formula; method; remark; activation barrier from the separately adsorbed reactants [eV]
reaction CH3CO* + O* → CH2CO* + OH* on the Ru(0001) surface; r²SCAN+rVV10//rev-vdW-DF2; "the same calculation in rev-vdW-DF2 missed its lab check; the barrier may be too low, as DFT didn't follow the whole path"; 1.54
reaction MoH((CH3)3CN)2Cl* + H* → Mo((CH3)3CN)2Cl* + H2* on Mo(110); rev-vdW-DF2; "this method missed its lab check; a ligand is bound by another atom than usual; probably too high; only an estimate, as no saddle converged; further bonds break past the saddle"; 1.52